Calculated properties

With ωB97M-V//ωB97X-D3(BJ), we obtain for the gas-phase dissociative electron attachment e⁻ + GeH2(OH)2 → GeH(OH)2⁻ + H (remark: not checked against measurements) a thermodynamic energy threshold E<sub>thr</sub> at 0 K of 1.51 eV.
With PBE0-D3(BJ)//ωB97X-D3(BJ), we obtain for the gas-phase ion-pair formation e⁻ + Ir(CO)(PMe3) → Ir(CO)⁻ + PMe3⁺ + e⁻ (remark: not checked against measurements; includes a large, rough spin-orbit shift) a thermodynamic energy threshold E<sub>thr</sub> at 0 K of 8.81 eV.
With PBE0-D3(BJ)//ωB97X-D3(BJ), we obtain for the electron-impact fragmentation of CF<sub>3</sub>CF<sub>2</sub>CHF<sub>2</sub> gas into the cation CF<sub>3</sub>CF<sub>2</sub>CHF⁺ and the atomic anion F⁻ (parent molecule: 1,1,1,2,2,3,3-heptafluoropropane) (remark: not checked against measurements) a thermodynamic energy threshold E<sub>thr</sub> at 0 K of 11.22 eV.
Calculations on the electron-impact fragmentation of SnFI<sub>3</sub> gas into the cation SnFI<sub>2</sub>⁺ and the atomic anion I⁻ with PBE0-D3(BJ)//ωB97X-D3(BJ) (remark: not checked against measurements) yield a thermodynamic energy threshold E<sub>thr</sub> at 0 K of 7.56 eV.
Calculations on the gas-phase dissociative ionization e⁻ + SiMe3(CH2Ph) → SiMe3 + CH2Ph⁺ + 2 e⁻ with ωB97M-V//ωB97X-D3(BJ) (remark: not checked against measurements) yield a thermodynamic energy threshold E<sub>thr</sub> at 0 K of 10.71 eV.
With B2GP-PLYP-D3(BJ)//ωB97X-D3(BJ), we obtain for the gas-phase dissociative electron attachment e⁻ + PH2(NHtBu) → PH2⁻ + NHtBu (remark: not checked against measurements) a thermodynamic energy threshold E<sub>thr</sub> at 0 K of 1.90 eV.
Calculations on the gas-phase dissociative ionization e⁻ + InCl3(NHMe2) → InCl3⁺ + HNMe2 + 2 e⁻ with r²SCAN-D4//ωB97X-D3(BJ) (remark: not checked against measurements) yield a thermodynamic energy threshold E<sub>thr</sub> at 0 K of 12.28 eV.
With PBE0-D3(BJ)//ωB97X-D3(BJ), we obtain for the gas-phase dissociative electron attachment e⁻ + GaCl2(NEtMe) → GaCl(NEtMe)⁻ + Cl (remark: not checked against measurements) a thermodynamic energy threshold E<sub>thr</sub> at 0 K of 2.02 eV.